Simulation summary

Formula, Space group, System, Method, Remark, Result
SnHgAg2Te2S2, No. 5, silver vacancy (V_Ag), hybrid DFT (HSE06), -, acceptor ionization energy (0/−1) 0.12 eV; trap depth E_c − E_t (0/−1) 0.53 eV
(001) Ga6AgSr surface, No. 123, terminated by Ga over 2 Ga, DFT (r2SCAN), -, work function Φ 4.00 eV
calcium indium oxide (CaIn2O4), No. 227, nitrogen incorporated on the oxygen sublattice (N_O), r2SCAN with HSE06 band edges, -, "zero-phonon transition energy for hole capture by the q = -1 defect 2.19 eV; lattice reorganization energy λ (h⁺ capture, initial q = -1) 0.86 eV; average phonon energy for hole capture in charge state -1 37 meV; lower bound on the HR factor for hole capture at charge -1 23.1; crossing-point barrier for nonradiative multiphonon hole capture by the center in charge state -1 0.51 eV; peak photon energy emitted if hole capture by the -1 charge state is radiative 1.33 eV"
Ba2Pd4AgSb3, P-4m2, "(001) surface, ending in Pd over AgSb", DFT (r2SCAN), -, work function Φ 4.55 eV
(110) GaInCuAgTe4 surface, No. 82, "terminated by Te over AgGa and, on the other side, terminated by CuInTe2 over Te", r2SCAN+rVV10, -, averaged surface energy E_surf 0.44 J/m²; half the trace of the mean surface stress tensor (tensile positive) 0.5 N/m
(001) Ni2YbGe2 surface, No. 139, terminated by Yb over Ge, DFT (r2SCAN), -, work function Φ 2.63 eV
hafnon (hafnium orthosilicate), -, hydrogen-vacancy pair (H_i–V_Hf), hybrid DFT (HSE06), the host may rearrange around v_Hf–H_i(+1), binding energy of the complex (energy released on pairing) for V_Hf⁰ + H_i⁺¹ ⇌ (V_Hf–H_i)⁺¹ 1.86 eV
ScGa3N4, Cm, Mg on Sc's site, DD-RSH-CAM, further charges may be stable, PL band width W(300 K) for electron capture by the 0 state 0.52 eV
CaV2O6, C2/m, "(111) surface, ending in O over O and O, from the bulk band edges", DFT (r2SCAN), -, ionization energy 7.97 eV
Sr3Mg2Cu2Sb4, P-3m1, "(0001) surface, ending in Mg over Sb", r2SCAN+rVV10, -, γ_surf 0.69 J/m²
C3H8Cl5N2NaO2Os, P-1, "(100) surface, ending in Cl (out of H2ClO) over H2O (out of H2ClO) and Cl", r2SCAN+rVV10, -, position of filled surface states above the valence band edge 0.31 eV; depth of empty surface states below the conduction band minimum 0.12 eV; scalar surface stress ½ Tr f (positive if tensile) -0.1 N/m
Ba3As2P4O16, C2/c, interstitial H, DD-RSH-CAM, further charges may be stable, trap level E_t − E_v (+1/−1) 5.00 eV; trap depth E_c − E_t (+1/−1) 3.39 eV
tricobalt carbide (Co3C), No. 62, "(010) surface plane, terminated by Co over CoC", DFT (r2SCAN), -, work function Φ 4.27 eV
(101) Ni3Ge surface, No. 139, terminated by half a plane of Ni over Ni and Ge, DFT (r2SCAN), -, work function Φ 4.44 eV
SrCuScTe2S, Cmcm, "(011) surface, ending in Cu over Te, from the bulk band edges", hybrid DFT (HSE06), -, ionization energy 5.32 eV
PdF4, Fdd2, "(010) surface, ending in half a plane of F over half a plane of F and Pd, from the bulk band edges", hybrid DFT (HSE06), "The electron affinity lies outside the usual range, so it may be wrong", ionization energy 12.78 eV